SnMoW (No. 139), neutral Sn monovacancy, 30-atom simulation cell / HISS / mean density of states in a window of roughly ±0.4 eV centred on EF 0.343 states/eV per atom
Rh₃Ti (No. 221), Re substituting for Ti, site fraction 1/8 / DFT-HSE06 / substitution energy E_sub 1.88 eV
Cu₂BeI₄ (101) (No. 121), 10.5-Å-thick slab / HISS+SOC / valence band maximum below the vacuum level 6.41 eV
MgIr2Zn6 (R-3m), (11-20) surface, 10.9 Å film / DFT-PBEsol / calculated band gap 0.00 eV
Ni3PtSi4Ge4 (I4/mmm) / DFT-HSE06 (remark: doubtful: it includes the strain energy of another functional's geometry) / heat of formation -0.29 eV/atom
InSc₂N₃ (No. 10), neutral In monovacancy, 24-atom simulation cell / revM06 (remark: doubtful: the moment doesn't fit the electron count, so bands are partly filled on this k-mesh) / calculated widest gap in the density of states around EF 0.720 eV / calculated energy gap between occupied and unoccupied states 0.000 eV / total magnetization of the cell 1.5 μ_B / maximum site-projected spin moment 0.447 μ_B
Ga₃In₃S₂Te₄ (No. 8) / HSE06+D3 / calculated band gap 1.56 eV
Fe2Co3Pd3 (P-4m2), neutral Fe-on-Pd antisite (next to 4 Co, 4 Fe and 4 Pd), 32-atom cell / DFT-r2SCAN / average displacement of first-nearest-neighbor atoms away from the defect site -0.028 Å / maximum atomic displacement in the host lattice 0.061 Å